First-principles data

compound, space group, theory, energy of formation [eV/atom]
MnP-type palladium monogermanide, -, PBE, -0.5
cubic perovskite BaRuO3, Pm-3m, SevenNet-0 (machine-learned potential), -1.8